DFT results

compound & system & functional & remark & harmonic free energy of adsorption at 10 Pa (200 °C) [eV] & harmonic free energy of adsorption at 10 Pa (300 °C) [eV] & harmonic free energy of adsorption at 10 Pa (400 °C) [eV] \\
\hline
Co(tmeda)Cl2 adsorbed on Si-terminated CoSi2(111) & tmeda: tetramethylethylenediamine & rev-vdW-DF2 & this method missed its lab check on binding energies; some starts fell apart, so it may be short-lived & -0.82 & -0.51 & -0.21 \\
CH$_3$NCH$_2$/Ni$_2$Al$_3$(10-11) (Al-terminated) & - & r2SCAN+rVV10//rev-vdW-DF2 & the same calculation in rev-vdW-DF2 missed its lab check on binding energies & -1.31 & -1.03 & -0.76 \\